Simulation summary

| Formula | Symmetry | Method | Largest absolute integrated magnetization in any O atomic sphere [Bohr magnetons] | Largest absolute integrated magnetization in any Au atomic sphere [Bohr magnetons] |
|---|---|---|---|---|
| BaAuO2 | P63/mmc, #194 | DFT-HSE06 | 0.31 | 0.27 |